Computed values

Calculations on a Ti-on-Cr substitution (Ti_Cr) (next to 2 Br and 4 Te) in a sheet of Cr2Te2BrI (substituted fraction x = 1/12) with GGA-PBEsol yield a lattice constant a of 3.770 Å, a lattice constant b of 5.379 Å, a height between the outermost atoms of 6.078 Å, a mean distance from the doped site to its 6 nearest neighbours of 2.692 Å and a change in area per atom of 0.360 %.
With HSE06, we obtain for Cd8S3O2SeTe2 (Pmm2) a computed band gap of 0.00 eV.
With BEEF-vdW, we obtain for the ZnCrZr2 (110) surface (P4/mmm, #123) (4.6 Å thick film) (remark: doubtful) a work function of 4.22 eV.
Calculations on MoWTa2S8 (P-6m2, #187) with MS1 yield a density of states within about 0.4 eV of the Fermi level of 0.332 states/eV per atom.
With GGA-PBEsol, we obtain for the Ag4Au5Ge (101) surface (P4/mmm, #123) (11.4 Å thick film) a density of states within about 0.2 eV of the Fermi level of 0.324 states/eV per atom.
With PET-OMat-S (machine-learned potential), we obtain for Pt substituting for Co in MgZrIrCo (F-43m) (1 in 8) a substitution energy of -1.38 eV.
Calculations on Li on a lattice site (Li_Ag) (site 2 of 2) in 4H-Ag (substituted fraction x = 1/36) with HSE06 yield a substitution energy of -0.53 eV.
Calculations on the Zn2AgPd (110) surface (Fm-3m, #225) (4.3 Å thick film) with GGA-PBEsol yield a computed band gap of 0.00 eV.
Calculations on Sn5SSe4 (I4/mmm) with GGA-PBEsol yield a lattice constant a of 4.176 Å, a lattice constant c of 29.53 Å, a density of 6.074 g/cm³, a mean distance to the nearest neighbour of 2.923 Å and a shortest distance between two atoms of 2.867 Å.
Calculations on Al4ScLa (F-43m, #216) with LDA yield a density of states within about 0.4 eV of the Fermi level of 0.629 states/eV per atom.
With HSE06, we obtain for AlGaAsSb (R3m, #160) a mean electron mass of 0.08 electron masses.
With HSE12s, we obtain for Cu2NiMo (P4mm, #99) a density of states within about 0.2 eV of the Fermi level of 0.478 states/eV per atom and a mean Fermi velocity of 5.069 10⁵ m/s.
Calculations on the Sn3InSe4 (110) surface (P4/mmm, #123) (5.9 Å thick film) with PET-OMat-S (machine-learned potential) yield a surface energy of 0.08 J/m².
Calculations on Al4Mo3Ti5N4 (P3m1, #156) with PET-OMat-S (machine-learned potential) yield a bulk modulus of 165 GPa.
With BEEF-vdW, we obtain for a Cd-on-In substitution (Cd_In) in AlInAg2Pd2Zr2 (P-4m2, #115) (substituted fraction x = 1/4) a density of states within about 0.4 eV of the Fermi level of 0.475 states/eV per atom.
With MS-PBEl, we obtain for a neutral F vacancy (Vac_F) (site 2 of 2) in RbH4VO2F4 (C2/c, #15) (24-site supercell, all Δμ = 0 relative to the elemental phases) (remark: doubtful: it includes the strain energy of another functional's geometry) a defect formation energy of 4.90 eV.
With PET-OMAD-S (machine-learned potential), we obtain for Pd5Pt (P-6m2, #187) a bulk modulus of 209 GPa.
With GGA-PBEsol, we obtain for Ni13CoGe2 (P-6m2, #187) a density of states within about 0.4 eV of the Fermi level of 1.294 states/eV per atom, a spin polarisation near the Fermi level of -40.91 % and a largest spin moment on one atom of 1.816 μB.
Calculations on Zr2TiVC4 (R3m) with MGGAC yield a density of states within about 0.4 eV of the Fermi level of 0.258 states/eV per atom.
Calculations on the AgY2Se (110) surface (Cmcm, #63) (11.7 Å thick film) with GGA-PBEsol yield a surface energy of 1.22 J/m².
Calculations on Ni4Pt3CoFe (Cm, #8) with r²SCAN yield a net moment of 1.03 μB per atom.
With PET-OMat-S (machine-learned potential), we obtain for the Al2In3N2P3 (11-20) surface (R3m, #160) (3.8 Å thick film) a surface energy of 0.57 J/m².
Calculations on Ta substituting for Nb in NbPt6In (P4/mmm) (1 in 4) with rev-vdW-DF2 yield a density of states within about 0.4 eV of the Fermi level of 0.385 states/eV per atom.
Calculations on the InAgPtSc (110) surface (F-43m, #216) (11.6 Å thick film) with r²SCAN yield a mean distance to the nearest neighbour of 2.783 Å, a distance between the film's outermost nuclei of 9.829 Å and a shortest distance between two atoms of 2.674 Å.
Calculations on a Fe-on-Ni substitution (Fe_Ni) (next to 3 Ge and 3 Si) in Ni4Pt4Ge5Si3 (Cm, #8) (substituted fraction x = 1/8) with AM05 (remark: doubtful: it includes the strain energy of another functional's geometry) yield a substitution energy of 0.00 eV.
Calculations on a Fe-on-Ge substitution (Fe_Ge) in Zr3GeO8 (I-42m, #121) (substituted fraction x = 1/4) with HSE06 yield a lattice constant a of 5.011 Å, a lattice constant c of 10.46 Å, a mean distance from the doped site to its 4 nearest neighbours of 1.792 Å and a change in volume per atom of 0.435 %.
With GGA-PBEsol, we obtain for Pt2IrCo3Ti2 (C2/m, #12) a density of states within about 0.4 eV of the Fermi level of 0.929 states/eV per atom, a spin polarisation near the Fermi level of -30.20 %, a shear modulus (Hill average) of 135.7 GPa, a Young's modulus (Hill average) of 326.6 GPa, a highest zone-centre vibration of the computed cell of 290.1 cm⁻¹ and a largest spin moment on one atom of 0.946 μB.
Calculations on an Au-on-Pb substitution (Au_Pb) (next to 2 S, 1 Se and 3 Te) in Pb5SSe2Te2 (Cm, #8) (substituted fraction x = 1/15) with HSE06 yield a computed widest gap near the Fermi level of 0.589 eV and a computed gap between filled and empty levels of 0.000 eV.
With GGA-PBEsol, we obtain for HgAu2SiSTe3 (Cm, #8) a density of 7.821 g/cm³, a mean distance to the nearest neighbour of 2.452 Å, a lattice constant a of 8.900 Å, a lattice constant b of 8.642 Å, a lattice constant c of 7.180 Å and a β of the conventional cell of 127.1 °.
With TASK, we obtain for ULiO3 (R3c, #161) a net moment of 0.20 μB per atom.
Calculations on a neutral Zr vacancy (next to 2 C and 4 N) in ZrNbCN (Pmm2) (32-atom cell, from the pure elements) with optB88-vdW (remark: doubtful: it includes the strain energy of another functional's geometry) yield a defect formation energy of 4.17 eV.
With r²SCAN, we obtain for a neutral Pd-on-Pt antisite (site 2 of 4) in Pt9Pd2Au (P4/mmm) (24-atom cell, from the pure elements) a defect formation energy of -0.06 eV.